## Li2BiSbS6 in R-3
DFT (PBE) results
density of states N(E) averaged over approximately EF ± 0.2 eV: 0.645 states/eV per atom

## As1 Bi1 Ga2 in P-4m2, tetragonal, (110) plane strained biaxially by -0.75%
SevenNet-0 (machine-learned potential) results
E_strain: 0.486 meV atom⁻¹
average in-plane stress (σxx + σyy)/2 (tensile > 0): -0.364 GPa